DFT results

With DFT (r2SCAN), we obtain for cubic TiNiRuGa (F4̄3m) a log-log slope of magnetic moment versus volume of 3.38 and a bulk modulus of elasticity of 200 GPa.